HgPb₂SnTe₄ (space group P2/m) by vdW-DF-cx => D(E) averaged from about 0.2 eV below to about 0.2 eV above EF 0.271 states/eV per atom
NiAs-type AlP (space group P63/mmc), -0.75% biaxial strain in the (11-20) plane by MS2 => D(E) averaged from about 0.2 eV below to about 0.2 eV above EF 0.112 states/eV per atom
MnFe₅Cd₄ (space group P4/mmm), on the lattice of MnFe5Ga4 by HSE06 hybrid DFT => D(E) averaged from about 0.2 eV below to about 0.2 eV above EF 0.345 states/eV per atom, DOS spin polarization near EF -19.74 %, largest single-site spin moment (m_max) 2.918 μ_B
Co2Cu3In5 (space group P3m1) by DFT (PBEsol) => D(E) averaged from about 0.2 eV below to about 0.2 eV above EF 0.579 states/eV per atom, DOS spin polarization near EF -28.28 %, largest single-site spin moment (m_max) 0.979 μ_B
WMo₂Ni (space group P4/mmm) by DFT (PBEsol) => D(E) averaged from about 0.2 eV below to about 0.2 eV above EF 0.797 states/eV per atom, ⟨vF⟩ 5.270 10⁵ m/s, G_Hill 86.13 GPa, polycrystalline Young's modulus (Hill) 233.9 GPa, stiffness matrix element C11 321.9 GPa, stiffness matrix element C12 248.5 GPa
B2 TaRu (space group Pm3̄m) by LDA (VWN) => D(E) averaged from about 0.2 eV below to about 0.2 eV above EF 1.576 states/eV per atom, ⟨vF⟩ 3.411 10⁵ m/s
RbNiF₆ (space group R3̄m), on the lattice of RbPdF6 by r2SCAN meta-GGA => D(E) averaged from about 0.2 eV below to about 0.2 eV above EF 0.767 states/eV per atom, DOS spin polarization near EF -99.51 %, largest single-site spin moment (m_max) 0.260 μ_B
In3GaAs4 (space group I4/mmm), at 1.5 GPa by r2SCAN meta-GGA => D(E) averaged from about 0.2 eV below to about 0.2 eV above EF 0.524 states/eV per atom
ZrIrGa₅ (space group P4/mmm) by DFT (PBEsol) => D(E) averaged from about 0.2 eV below to about 0.2 eV above EF 0.373 states/eV per atom
UNi₂Si₂ (space group P4/nmm) by PBEsol+SOC => D(E) averaged from about 0.2 eV below to about 0.2 eV above EF 1.598 states/eV per atom, largest single-site spin moment (m_max) 1.094 μ_B, max. abs. orbital moment on a single atom 1.767 μ_B
YLuSb (space group P4/nmm) by DFT (PBEsol) => D(E) averaged from about 0.2 eV below to about 0.2 eV above EF 0.734 states/eV per atom
HfNi2Si2 (space group I4/mmm), -0.75% uniaxial strain along [100] by DFT (PBEsol) => D(E) averaged from about 0.2 eV below to about 0.2 eV above EF 0.531 states/eV per atom, E(ε) − E(0) 0.420 meV atom⁻¹, uniaxial normal stress (compression negative) -1.285 GPa
CaPt2Au4 (space group I4/mmm) by DFT-LDA => D(E) averaged from about 0.2 eV below to about 0.2 eV above EF 0.409 states/eV per atom
VPSe (space group Immm), +2.25% biaxial strain in the (001) plane by TM => D(E) averaged from about 0.2 eV below to about 0.2 eV above EF 0.519 states/eV per atom, DOS spin polarization near EF 49.13 %, largest single-site spin moment (m_max) 0.785 μ_B
Nb₃W₄Mo (space group P4/mmm), -3% uniaxial strain along [110] by vdW-DF-C09 => D(E) averaged from about 0.2 eV below to about 0.2 eV above EF 0.481 states/eV per atom
RuPtNi₄ (space group C2/m) by r2SCAN meta-GGA => D(E) averaged from about 0.2 eV below to about 0.2 eV above EF 1.717 states/eV per atom